Calculated properties

crystal; symmetry; case; method; remark; result
the reaction MoOF* → MoO* + F* on Mo(321); -; -; r²SCAN+rVV10//rev-vdW-DF2; this method puts whole depositions too far uphill; surface reaction energy ΔE, each adsorbate in its own cell -0.59 eV
hydroxylated monoclinic ZrO2(-111), with 4.5 bridging OH per nm²; -; "N atom (in C6H18HfN3; bonded to 2 C and Hf) of the adsorbed product of the step O-H* + Hf(NMe2)4 → O-Hf(NMe2)3* + HNMe2, coverage 0.75 per nm²"; r²SCAN ΔSCF on r²SCAN+rVV10 geometries; "not checked against measurements; the product may have lower forms"; "core-level shift (CLS) of N 1s referenced to the N atom with 2 C and one Hf as nearest neighbors in an isolated Hf(NMe2)4 molecule -0.73 eV; N 1s core-level shift in the initial-state approximation, referenced to N bonded to 2 C and Hf in gas-phase Hf[N(CH3)2]4 0.16 eV; N 1s binding-energy shift due to final-state effects, relative to nitrogen bonded to 2 C and Hf in gaseous tetrakis(dimethylamido)hafnium -0.89 eV"
the gas-phase dissociative ionization e⁻ + CHClBr2 → CHClBr + Br⁺ + 2 e⁻; -; -; ωB97M-V//ωB97X-D3(BJ); -; thermodynamic threshold energy at 0 K 14.17 eV
NH2/NH-terminated β-Si3N4(0001) (6.0 NH2/nm², 6.0 NH/nm²); -; "etch step (*N)2SiF2 + HCOOH(g) → (*N)SiF2(OCHO) + *NH (HCOOH breaking the Si-N back bond; once the site has reacted with 1 HF; the site also has a dative bond to *NH2), 1.50 nm² supercell"; r²SCAN+rVV10; other bonds change too; change in outward dipole moment per cell from the initial surface to the adsorbed products -0.13 e Å
amorphous oxide with a metal composition of In:Ga:Zn = 5:1:3; -; "In atom (neighbours O at 2.15, 2.25, 2.31, 2.38 and 2.43 Å; H at 1.85 Å; nearest metal Zn at 2.90 Å; 1.74 Å from the defect) at an O vacancy holding one H (charge -1; as H on metal; the missing O was bonded to 3 In and 1 Zn; nearest metals In at 1.7 Å, Zn at 2.1 Å, In at 2.5 Å, In at 2.6 Å and In at 3.4 Å)"; LAK on r²SCAN geometries; "such values missed their lab check, which had only other elements; a learned potential made the glass; it may ionize in a larger cell; metals trap two of the electrons, and in HSE06 such forms are almost never as stable as charge +1"; "¹¹⁵In NMR quadrupolar coupling parameter C_Q 264 MHz; asymmetry η_Q of the quadrupole coupling tensor 0.49"
the reaction SiO* → O* + Si* on Al-terminated γ-TiAl(110); -; -; rev-vdW-DF2; "this method missed its lab check; the saddle has no imaginary mode on a rigid slab"; "forward barrier E_a,fwd, referenced to the adsorbed reactant 0.05 eV; E_TS relative to the gas-phase reactant -2.97 eV"
gaseous AlCl2(OH); -; name: dichloro(hydroxo)aluminium; binary-encounter-Bethe (BEB) theory on Hartree-Fock orbitals with an ωB97M-V threshold; not checked against measurements; "electron-impact ionisation rate coefficient for Maxwellian electrons at kT = 2 eV 1.1e-16 m³/s; electron-impact ionisation rate coefficient for Maxwellian electrons at kT = 3 eV 1.3e-15 m³/s; electron-impact ionisation rate coefficient for Maxwellian electrons at kT = 5 eV 1.1e-14 m³/s; electron-impact ionisation rate coefficient for Maxwellian electrons at kT = 10 eV 6.3e-14 m³/s"
cubic BN; F-43m; phosphorus interstitial, growth conditions chosen to minimise the dopant's formation energy, P chemical potential 0 eV referenced to the element; r²SCAN with HSE06 band edges; "a lower state may be missing; not checked against measurements"; formation energy (charge -1, Fermi level at VBM) 22.13 eV
amorphous oxide with a metal composition of In:Ga:Zn = 5:1:6; -; "In atom (bonded to 5 O; 3.76 Å from the defect) at interstitial H (charge +1; as a hydroxyl; nearest metals Zn at 2.2 Å, Zn at 2.5 Å, In at 2.6 Å, In at 2.7 Å and Ga at 2.9 Å)"; HSE06 on r²SCAN geometries; "such values missed their lab check, which had only other elements; a learned potential made the glass; the sign means little, as η is near 1"; ¹¹⁵In NMR quadrupolar coupling parameter C_Q 184 MHz
amorphous oxide with a metal composition of In:Ga:Zn = 3:1:1; -; "In atom (neighbours O at 2.07, 2.17, 2.18, 2.19 and 2.40 Å; H at 1.91 Å; nearest metal Zn at 3.05 Å; 1.91 Å from the defect) at interstitial H (charge 0; as H on metal; nearest metals In at 1.9 Å, Ga at 2.0 Å, Zn at 2.4 Å, In at 3.5 Å and Zn at 3.6 Å)"; HSE06 on r²SCAN geometries; "a learned potential made the glass; the structure isn't a minimum in HSE06; this form is never the stable one in HSE06"; "s-orbital spin population in the atom's PAW sphere -0.012 electrons; l = 1 projected spin population in the atom's PAW augmentation sphere -0.002 electrons; d contribution to the atomic spin moment inside the PAW sphere 0.019 electrons"
wurtzite ZnO; P63mc; Cu on Zn's site next to a vacancy of Zn, charge 0, spin 3/2, about C1 symmetry, nucleus: Zn with 4 O at 1.94 to 2.01 Å, 3.18 Å from the atom with the most spin; HSE06; "sensitive to the k-mesh; the isotropic part lacks core polarization"; "smallest-magnitude principal value of the ⁶⁷Zn hyperfine tensor -4.64 MHz; principal component of A(⁶⁷Zn) with the second-largest absolute value -6.95 MHz; ⁶⁷Zn principal hyperfine coupling constant (largest in magnitude) -7.16 MHz"
gaseous AlMe(tBu); -; name: (tert-butyl)(methyl)aluminium; ωB97M-V//ωB97X-D3(BJ); -; "proportion of Al 3p character in the vertically ionised molecular orbital 43 %; proportion of Al 3s character in the vertically ionised molecular orbital 24 %; proportion of C 2p character in the vertically ionised molecular orbital 18 %; proportion of H 1s character in the vertically ionised molecular orbital 5 %; portion of the vertically ionised orbital falling outside the shells occupied in the free atoms 6 %; root-mean-square radius of the orbital emptied on vertical ionisation 2.0 angstrom"
bare Ru(0001) versus amorphous HfO2 with 6.7 OH per nm²; -; "initial uptake of (cyclopentadienyl)tris(dimethylamido)hafnium after the inhibitor butanoic acid (100 Pa; a full layer wherever it stays), precursor at 10 Pa"; transition-state theory on rev-vdW-DF2//r²SCAN+rVV10 (no better than guessing on published processes); "this method missed its lab check on sticking probabilities; first steps on ideal surfaces, not a film's selectivity; one patch of a glass that a learned potential made; this approach missed its lab check on selectivity; uptake on HfO2 may be too low; uptake on Ru(0001) is rough"; orders of magnitude by which uptake on Ru(0001) is faster than on HfO2 at 150 °C -22.4
gas-phase dissociation BHMeCl → BHMe + Cl; -; -; PBE0-D3(BJ)//ωB97X-D3(BJ); not checked against measurements; D_0 5.30 eV
LaNiC2; Amm2; axes a < b < c; PBEsol + Boltzmann transport with electron-phonon scattering; the same calculation in r2SCAN missed its lab check; "phonon-limited electrical resistivity along a at 295 K 68.0 μΩ cm; electrical resistivity due to phonon scattering at 295 K, current along b 84.5 μΩ cm; c-axis phonon-limited resistivity at 295 K 89.3 μΩ cm; 295 K lattice-scattering resistivity ρ_ph (harmonic mean over the three principal axes) 79.5 μΩ cm; phonon-limited electron mean free path at 295 K, calculated as ρλ divided by the phonon-limited resistivity 2.02 nm"
an isolated pair of neutral Cs and Os atoms; -; lowest electronic state found; scalar-relativistic r²SCAN; -; "HOMO eigenvalue at an interatomic distance of 1.5 Å -4.56 eV; HOMO eigenvalue at an interatomic distance of 1.6 Å -4.67 eV; HOMO eigenvalue at an interatomic distance of 1.8 Å -4.10 eV; HOMO eigenvalue at an interatomic distance of 2 Å -3.49 eV; HOMO eigenvalue at an interatomic distance of 2.2 Å -3.80 eV; HOMO eigenvalue at an interatomic distance of 2.4 Å -3.76 eV"
amorphous indium-zinc oxide (1:3 In:Zn); -; "O atom (bonded to 1 In and 3 Zn; 3.20 Å from the defect) at an O vacancy (charge 0; the missing O was bonded to 2 In and 2 Zn; nearest metals Zn at 1.6 Å, Zn at 1.8 Å, In at 1.9 Å, In at 2.8 Å and Zn at 2.9 Å)"; HSE06 on r²SCAN geometries; "such values missed their lab check; a learned potential made the glass"; electric quadrupole coupling constant C_Q of the O-17 nucleus -2.17 MHz
the reaction CH2CCH* → CH2CC* + H* on Ir(211); -; -; RPBE//rev-vdW-DF2; not checked against measurements; surface reaction energy ΔE, each adsorbate in its own cell -0.46 eV
gas-phase dissociation AlCl2(NMe3) → AlCl(NMe3) + Cl; -; -; CCSD(T)//ωB97X-D3(BJ); not checked against measurements; D_0 3.78 eV
the gas-phase dissociative ionization e⁻ + NbO2(OH) → NbO2 + OH⁺ + 2 e⁻; -; -; PBE0-D3(BJ)//ωB97X-D3(BJ); not checked against measurements; thermodynamic threshold energy at 0 K 17.77 eV
wurtzite-structure ZnO with 4.17% cation-site occupancy by indium and 2.08% charge-compensating metal-site vacancies; -; relaxed lattice parameters and positions (zero stress), one Zn45In2O48 SQS, no configurational averaging; r2SCAN; the same calculation in HSE06 missed its lab check; calculated energy gap (counting any defect levels) 0.95 eV
isolated Ar⁰–Ti⁰ atom pair; -; lowest-energy state found, with respect to the isolated atoms; scalar-relativistic Hartree-Fock; not checked against measurements; "E_int at R = 1.1 Å 62.64 eV; E_int at R = 1.2 Å 44.69 eV; E_int at R = 1.3 Å 32.09 eV; E_int at R = 1.4 Å 23.17 eV; E_int at R = 1.5 Å 16.65 eV; E_int at R = 1.6 Å 11.87 eV"
abstraction reaction SiH3N(CH3)2 + OH → SiH2N(CH3)2 + H2O in the gas phase; -; -; ωB97X-D3(BJ); -; "S(TS) − S(separated reactants) at 298 K and 1 bar on the doublet spin surface -126.3 J/(mol K); zero-point energy of the doublet transition state relative to the separated reactants 3.8 kJ mol⁻¹"
amorphous gallium-zinc oxide (1:2 Ga:Zn); -; "Ga atom (neighbours O at 1.79, 1.83 and 1.84 Å; nearest metal Ga at 2.88 Å; 1.75 Å from the defect) at an O vacancy (charge +1; the missing O was bonded to 2 Ga and 1 Zn; nearest metals Ga at 1.7 Å, Ga at 1.7 Å, Zn at 2.2 Å, Zn at 2.7 Å and Zn at 3.6 Å)"; HSE06 on r²SCAN geometries; "not checked against measurements; a learned potential made the glass; this method's Ga and In couplings were 30 to 70% too small in two measured radicals; the isotropic part lacks core polarization; this form is never the stable one in HSE06"; "a_iso for ⁶⁹Ga 380 MHz; principal value of A(⁶⁹Ga) with the smallest magnitude 332 MHz; intermediate-magnitude principal component of the gallium-69 hyperfine interaction 334 MHz; largest-magnitude ⁶⁹Ga A-tensor principal component 475 MHz"
amorphous In-Ga-Zn oxide (In:Ga:Zn = 2:1:2); -; "In atom (bonded to 5 O; 3.31 Å from the defect) at interstitial H (charge -1; as H on metal; nearest metals In at 1.8 Å, In at 2.0 Å, In at 3.0 Å, Ga at 3.0 Å and Zn at 3.2 Å)"; r2SCAN; "not checked against measurements; a learned potential made the glass; usually not the lowest form at this charge; without the cell's charged background, about 0.2 eV higher per unit of positive charge; with the core hole its sign may differ"; "initial-state indium 1s core-electron binding energy minus its mean value in the film without defects 0.39 eV; initial-state contribution to the In 1s binding energy shift, referenced to the same atom with no defect present -0.04 eV"
vacuum-separated HfO2 (001) slab containing 6 cation planes and constructed from the non-centrosymmetric orthorhombic structure (space group Pca2_1); -; polar axis c, 1×2 cell, with 2 × (OH⁻ added on the positive face and H⁺ added on the negative face), doped with 1 La for Hf and 1 interstitial H per 52 Å² cell, dopants in the outermost cation layer at the polarization's negative face; one-shot HSE06 on r²SCAN+rVV10 orbitals and geometries; not checked against measurements; energy to dissolve hexagonal La2O3 along with H2O in the host and precipitate monoclinic HfO2 -2.183 eV per La
Si–N bond-breaking reaction of Si(NHSiH3)3-NH2 (a cluster representing silicon nitride) with F⁻ and NH4⁺ in water; -; associative route in 1 M pre-associated etchant with 3 extra explicit solvent waters; PBE0-D3(BJ)/SMD//B3LYP-D4; "this method missed its lab check; ωB97M-V's Si-N barriers are far below those from measured etch rates"; "maximum Gibbs energy rise from the reactants or any minimum to a later transition state at 25 °C 49.2 kJ mol⁻¹; base-10 logarithm of the per-bond Eyring rate in s⁻¹ at 25 °C and a pre-associated etchant concentration of 1 mol L⁻¹ 4.2"
RuSi; Pm-3m; in tension along [110], other stresses relaxed; RPBE; "not checked against measurements; in r2SCAN an instability sets in before the peak"; engineering tensile strain at peak stress 25 %
4H-SiC; P63mc; substitutional fluorine on the carbon site adjacent to substitutional nitrogen on the carbon site, 4H polytype, charge -1, spin 1/2, on the hexagonal site of C and the quasi-cubic site of C, about C1 symmetry, nucleus: F with 2 Si at 1.63 to 2.01 Å, part of the defect, 2.01 Å from the atom with the most spin; DD-PBE0 on HSE06 geometries; -; "a_iso(¹⁹F) 17.1 MHz; anisotropic ¹⁹F hyperfine constant b (A∥ = a + 2b) 36.4 MHz; local spin population from Voronoi analysis 0.033 electrons"
SiF-covered Si-terminated PtSi(011) (cell axes b < a < c); -; 1.58 nm² surface supercell; rev-vdW-DF2; -; "eΦ at an adsorbate coverage of 0.6 per nm² 5.11 eV; Bader net charge per adsorbed species (mean) at 0.6/nm² 0.49 e; eΦ at an adsorbate coverage of 2.5 per nm² 5.44 eV; Bader net charge per adsorbed species (mean) at 2.5/nm² 0.31 e; eΦ at an adsorbate coverage of 7.6 per nm² 6.06 eV; Bader net charge per adsorbed species (mean) at 7.6/nm² 0.27 e"
vacuum-separated Hf0.5Zr0.5O2 (100) slab containing 6 cation planes and constructed from the non-centrosymmetric orthorhombic structure (space group Pca2_1); -; polarization along the c axis, alternating Hf/Zr layers, coverage of 1 HCl per 26 Å² on each surface; HSE06 on r²SCAN+rVV10 geometries; "not checked against measurements; sensitive to the arrangement of H; the k-mesh can miss a band edge"; "E_vac − E_CBM(bulk) at the positive polar face 3.47 eV; E_ea relative to the bulk conduction-band edge (negatively polarised face) 3.70 eV"
polar Pca2_1 Hf0.5Zr0.5O2(111) slab between the (0001) faces of two ruthenium electrodes shorted together; -; 6 cation planes thick, ordered alloy, hcp Ru strained to fit the film, abrupt single-domain model, polarization counted from cubic fluorite, with Ta in place of all the outermost cations and 1/2 O added for each outermost cation at its top interface, at the bottom electrode; TASK on r²SCAN+rVV10 geometries; "the same calculation in r2SCAN+rVV10 missed its lab check; includes any change in the interface's bonding"; change in electron barrier height on polarisation reversal (pointing away from the electrode minus towards it) -0.37 eV